Computed values

crystal  system  method  remark  mean energy of the Sn p level in the valence band (above the valence band edge) [eV]  bottom of the Sn p level in the valence band (above the valence band edge) [eV]  top of the Sn p level in the valence band (above the valence band edge) [eV]  filling of the Sn p level in the valence band [%]  share on Sn of the Sn p level in the valence band [%]
zinc-blende SiC (3C, F-43m) with 3.7% Sn substitution on the C sublattice (1.8×10²¹ dopants/cm³)  periodic array of neutral dopants, at the undoped r2SCAN lattice, no spin-orbit coupling  HSE06 on r2SCAN geometries  not checked against measurements; the valence band edge is ill-defined  -0.11  -0.17  -0.07  100  42